Calculated properties

Compound & Symmetry & Case & Method & Result \\
\hline
monoclinic Nb2NiS4Se2 & C2/m & - & r2SCAN+D3(BJ) & shortest distance from S to its first shell of neighbours 2.173 Å; longest distance from S to its first shell of neighbours 2.599 Å \\
orthorhombic Mn3SrO4 & Cmmm & - & DFT (PBEsol) & volume 12.9 Å³ per atom \\
paratellurite (tellurium(IV) oxide) & - & +3% biaxial strain in the (001) plane, other dimensions held & LAK & hole mass (harmonic mean over directions) 3.086 m_e; median energy of the optical transitions 6.630 eV; energy relative to the unstrained cell 6.485 meV/atom; mean in-plane stress, positive in tension 2.446 GPa \\
trigonal RhCaO6Br & P312 & on the lattice of SrRhO6Br & MACE-MPA-0+D3(BJ) (machine-learned potential) & bulk modulus 43 GPa \\
MgFePd6 & P4/mmm & -1% biaxial strain in the (001) plane & PET-OMat-S (machine-learned potential) & volume 15.0 Å³ per atom \\
tetragonal NiPtIr2 & P4/mmm & - & MACE-MPA-0 (machine-learned potential) & formation energy 0.09 eV per atom \\
Mg2SiO4 & Cmc21 & - & DFT (PBEsol) & mean electron effective mass 0.37 electron masses \\
rhombohedral barium metastannate (BaSnO3) & R-3 & at 15 GPa & hybrid DFT (HSE06) & change in volume -11.60 % \\